When AgAuF4 in I4/mcm is calculated with r2SCAN+rVV10, the density is 7.36 g/cm³, the energy above competing phases is -80 meV/atom and the cohesive energy is 3.05 eV/atom. When ThNI in P4/nmm is calculated with r2SCAN+rVV10, the density is 7.92 g/cm³, the energy above competing phases is -370 meV/atom and the cohesive energy is 6.29 eV/atom. When the sodium copper oxide Na4CuO4 in P-1, No. 2 is calculated with DFT (r2SCAN), the density is 3.01 g/cm³, the energy above competing phases is 101 meV/atom and the cohesive energy is 3.35 eV/atom. When the barium mercury arsenide Ba2HgAs2 in Pnnm, No. 58 is calculated with r2SCAN+rVV10, the density is 5.66 g/cm³ and the cohesive energy is 3.29 eV/atom.